Computed values

CrMg2SO8 (Amm2, no. 38) / r²SCAN / atomic volume: 11.5 Å^3/atom